First-principles data

PBEsol run on CsC2O2 (space group C2/m), neutral hydrogen interstitial (H_i), 40-atom supercell finished: theoretical energy separation between the highest filled and lowest empty states = 0.764 eV
HSE06 run on Ag2GeSiTe4 (space group Fmm2), gallium substituting for germanium (Ga_Ge), 1 in every 4 substituted finished: theoretical energy separation between the highest filled and lowest empty states = 0.000 eV